Simulation summary

| formula | space group | method | heat of formation [eV atom⁻¹] |
|---|---|---|---|
| Hg2BeTe3 | Cmc21 | r²SCAN | -0.27 |